With r²SCAN+rVV10, we obtain for SnAl₂OBr₆ (space group No. 14) a V/N of 29.9 Å3/atom.